Computed values

GGA-PBEsol gives hexagonal MgBi in P-6m2 a lattice parameter along the a axis of 3.647 Å, a cell parameter along the c axis of 4.635 Å, a calculated density of 7.257 g cm⁻³, an average nearest-neighbor distance ⟨dNN⟩ of 3.131 Å and a minimum distance between any two atoms of 3.131 Å.
GGA-PBEsol predicts that B substituting for Ge (6-fold site) in Ge3Si3N8 in R-3m (1 in 6) has a lattice parameter along the a axis of 5.590 Å, a cell parameter along the c axis of 13.64 Å, an avg. dopant–NN distance (6 neighbors) of 1.921 Å and a volume change per atom of -2.339 %.
GGA-PBEsol gives Ge replacing Ga (GeGa) in zinc-blende gallium phosphide in F-43m (1 of 16 replaced) a lattice parameter along the a axis of 5.442 Å, an avg. dopant–NN distance (4 neighbors) of 2.381 Å and a volume change per atom of 0.265 %.
GGA-PBEsol gives Ga replacing Si (GaSi) in orthorhombic HfPdSi in Pnma (1 of 8 replaced) a lattice parameter along the a axis of 6.530 Å, a length of lattice vector b of 3.848 Å, a cell parameter along the c axis of 7.558 Å, an avg. dopant–NN distance (9 neighbors) of 2.667 Å and a volume change per atom of 0.591 %.
rVV10 predicts that an isolated sheet of GeSb2Se2Te2 has a lattice parameter along the a axis of 4.176 Å and a separation of the outermost nuclei along the surface normal of 11.01 Å.
GGA-PBEsol gives monoclinic Pt3PdGeSi3 in Pm a lattice parameter along the a axis of 5.601 Å, a length of lattice vector b of 3.608 Å and a cell parameter along the c axis of 5.987 Å.
PBE+D3(BJ) predicts that I replacing Te (I_Te) (next to 3 V) in trigonal WVS2Te2 in P3m1 (1 of 8 replaced) has a lattice parameter along the a axis of 3.330 Å, a cell parameter along the c axis of 12.59 Å, an avg. dopant–NN distance (3 neighbors) of 2.715 Å and a volume change per atom of 0.218 %.
GGA-PBEsol predicts that Li replacing Ni (LiNi) in rock-salt nickel oxide (12.5% Li-doped) (remark: not the ground state; doubtful) has a lattice parameter along the a axis of 4.070 Å and a volume change per atom of -1.902 %.
GGA-PBE gives orthorhombic TiTaMo4 in Amm2 a lattice parameter along the a axis of 4.489 Å, a length of lattice vector b of 3.188 Å and a cell parameter along the c axis of 13.55 Å.
r²SCAN predicts that fluorite-type lutetium dihydride in Fm-3m has a lattice parameter along the a axis of 5.003 Å. Experiment gives LuH2 (Fm-3m) a = 5.033 Å (fluorite type).
r²SCAN gives monoclinic PtCu5 in C2/m a lattice parameter along the a axis of 10.75 Å, a length of lattice vector b of 2.692 Å, a cell parameter along the c axis of 5.231 Å, a calculated density of 11.60 g cm⁻³, an average nearest-neighbor distance ⟨dNN⟩ of 2.522 Å and a conventional-cell β of 104.0 °.
GGA-PBE gives Ga replacing Hg (GaHg) in trigonal Cd2HgS3 in P3m1 (1 of 4 replaced) a lattice parameter along the a axis of 4.200 Å, a cell parameter along the c axis of 10.24 Å, an avg. dopant–NN distance (4 neighbors) of 2.376 Å and a volume change per atom of -0.753 %.
GGA-PBEsol predicts that trigonal indium antimonide in P3m1 has a lattice parameter along the a axis of 4.600 Å and a cell parameter along the c axis of 7.576 Å.
GGA-PBE predicts that monoclinic Hf3Ti3O in Cm has a lattice parameter along the a axis of 5.396 Å, a length of lattice vector b of 9.230 Å, a cell parameter along the c axis of 4.927 Å and a conventional-cell β of 90.27 °.
GGA-PBEsol predicts that trigonal ordered Mg0.5Zn0.5O in P3m1 has a lattice parameter along the a axis of 3.267 Å, a cell parameter along the c axis of 5.130 Å, a calculated density of 4.261 g cm⁻³, an average nearest-neighbor distance ⟨dNN⟩ of 1.973 Å and a minimum distance between any two atoms of 1.965 Å.
GGA-PBE predicts that Se replacing N (SeN) (site 8 of 8) in monoclinic ordered Ge0.5Si2.5N4 in Pm (1 of 16 replaced) has a lattice parameter along the a axis of 7.912 Å, a length of lattice vector b of 3.015 Å, a cell parameter along the c axis of 7.986 Å, an avg. dopant–NN distance (3 neighbors) of 2.221 Å and a volume change per atom of 6.427 %.